DFT results

formula, space group, theory, formation energy per atom [eV per atom]
BiRhSe, Pbca, r2SCAN+rVV10, -0.5
SrMn(CO3)2, R32, r2SCAN+U, -2.2